GaAs [F-43m], ordered alloy with bismuth at a site fraction x = 1/8 on the arsenic sublattice, Ga₈As₇Bi (F-43m), uncharged cell
functional: DFT-PBEsol
lattice constant a_avg expressed for the parent unit cell: 5.747 Å